Simulation summary

We ran PBEsol + Landauer transport on F-decorated Σ3 (111)[1-10] STGB of BCC W (interstitial, 5.75 solute atoms per nm²) (remark: the same calculation in r2SCAN missed its lab check on pure metals' clean boundaries; the solute changed the boundary's structure; may not be converged) and found that its RA_doped − RA_clean is 0.25 fΩ m², its RA product is 1.66 fΩ m², its mean electron reflectivity is 60.7 % and its conductance per area from the Landauer formula is 0.3653 ×10¹⁵ S/m².
When tungsten at the Σ3 (111) coherent twin boundary with a [1-10] tilt axis in fcc iridium (substituting for Ir, 5.21 solute atoms per nm²) is calculated with PBEsol+SOC + Landauer transport (remark: the same calculation in r2SCAN missed its lab check on pure metals' clean boundaries; may not be converged), the RA_doped − RA_clean is 0.315 fΩ m², the RA product is 0.452 fΩ m², the mean electron reflectivity is 45.1 % and the conductance per area from the Landauer formula is 0.9973 ×10¹⁵ S/m².
When Ti on the Si site at the (111) twin boundary in MnP-type NiSi (2.63 solute atoms per nm²) is calculated with PBEsol + Landauer transport (remark: the same calculation in r2SCAN missed its lab check on pure metals' clean boundaries; the solute changed the boundary's structure; may not be converged), the RA_doped − RA_clean is 0.46 fΩ m², the RA product is 1.93 fΩ m², the mean electron reflectivity is 54.6 % and the conductance per area from the Landauer formula is 0.2822 ×10¹⁵ S/m².
When Sn substituting for Si at the (131) twin boundary in C54 TiSi2 (1.37 solute atoms per nm², with a the shortest axis and c the longest) is calculated with PBEsol + Landauer transport (remark: the same calculation in r2SCAN missed its lab check on pure metals' clean boundaries; may not be converged), the RA_doped − RA_clean is -0.19 fΩ m², the RA product is 1.73 fΩ m², the mean electron reflectivity is 51.8 % and the conductance per area from the Landauer formula is 0.3003 ×10¹⁵ S/m².
When H at the Σ5 (310)[001] symmetric tilt grain boundary in fcc Al (interstitial, 3.96 solute atoms per nm²) is calculated with LAK + Landauer transport (remark: the same calculation in r2SCAN missed its lab check on pure metals' clean boundaries; the solute changed the boundary's structure; may not be converged), the RA_doped − RA_clean is 0.079 fΩ m², the RA product is 0.429 fΩ m², the mean electron reflectivity is 37.7 % and the conductance per area from the Landauer formula is 0.8788 ×10¹⁵ S/m².
We ran PBEsol + Landauer transport on substitutional Cu on the Al sublattice at the Σ11 (113)[1-10] symmetric tilt boundary in L12 Al3Sc (0.9 solute atoms per nm²) (remark: the same calculation in r2SCAN missed its lab check on pure metals' clean boundaries; the solute hardly binds there; the solute's site lies off the boundary plane; may not be converged) and found that its RA_doped − RA_clean is 0.040 fΩ m², its RA product is 1.76 fΩ m², its mean electron reflectivity is 50.3 % and its conductance per area from the Landauer formula is 0.2859 ×10¹⁵ S/m².
We ran LAK + Landauer transport on substitutional Ti on the Ru site at the Σ7(321)[-111] symmetric tilt grain boundary in CsCl-type RuAl (3.0 solute atoms per nm²) (remark: the same calculation in r2SCAN missed its lab check on pure metals' clean boundaries; the solute changed the boundary's structure; may not be converged) and found that its RA_doped − RA_clean is 0.37 fΩ m², its RA product is 1.55 fΩ m², its mean electron reflectivity is 67.9 % and its conductance per area from the Landauer formula is 0.4381 ×10¹⁵ S/m².
We ran LAK + Landauer transport on S solute at the hcp Ru (21-31) twin boundary (interstitial, 3.21 solute atoms per nm²) (remark: the same calculation in r2SCAN missed its lab check on pure metals' clean boundaries; may not be converged) and found that its RA_doped − RA_clean is -0.012 fΩ m², its RA product is 0.766 fΩ m², its mean electron reflectivity is 53.7 % and its conductance per area from the Landauer formula is 0.7015 ×10¹⁵ S/m².
We ran r2SCAN + Landauer transport on Ni at the Σ3 (111)[1-10] symmetric tilt grain boundary (coherent twin) in fcc Cu (substituting for Cu, 3.01 solute atoms per nm²) (remark: this method missed its lab check on pure metals' clean boundaries; the solute hardly binds there; the solute's site lies off the boundary plane; may not be converged) and found that its RA_doped − RA_clean is 0.0687 fΩ m², its RA product is 0.0938 fΩ m², its mean electron reflectivity is 9.48 % and its conductance per area from the Landauer formula is 1.010 ×10¹⁵ S/m².
We ran r2SCAN + Landauer transport on Sn substituting for Al at the Σ5 (310)[001] symmetric tilt grain boundary in θ-CuAl2 (2.2 solute atoms per nm²) (remark: this method missed its lab check on pure metals' clean boundaries; may include another fault beside the boundary; may not be converged) and found that its RA_doped − RA_clean is 0.042 fΩ m², its RA product is 0.544 fΩ m², its mean electron reflectivity is 33.5 % and its conductance per area from the Landauer formula is 0.6153 ×10¹⁵ S/m².
When the Zn-decorated Σ9 (221)[1-10] symmetric tilt grain boundary in fcc Rh (substituting for Rh, 4.62 solute atoms per nm²) is calculated with PBEsol + Landauer transport (remark: the same calculation in r2SCAN missed its lab check on pure metals' clean boundaries; may not be converged), the RA_doped − RA_clean is 0.171 fΩ m², the RA product is 0.578 fΩ m², the mean electron reflectivity is 56.5 % and the conductance per area from the Landauer formula is 0.9768 ×10¹⁵ S/m².
We ran LAK + Landauer transport on Ag at the grain boundary of a Σ13 (510)[001] symmetric tilt bicrystal of bcc Mo (substituting for Mo, 3.95 solute atoms per nm²) (remark: the same calculation in r2SCAN missed its lab check on pure metals' clean boundaries; may not be converged) and found that its RA_doped − RA_clean is 0.476 fΩ m², its RA product is 1.10 fΩ m², its mean electron reflectivity is 56.8 % and its conductance per area from the Landauer formula is 0.5162 ×10¹⁵ S/m².